Computed values

According to LAK, cubic MgZrIrIn (F-43m) has a hole effective mass (harmonic mean over directions) of 0.545 m_0.

At the SOGGA level, monoclinic PbMg4Te2SSe2 (Cm) shows a hole effective mass (harmonic mean over directions) of 0.384 m_0 and a ΔE_mix vs. C2/m PbMg4S3Se2 and C2/m PbMg4Te3Se2 of 22.91 meV/atom.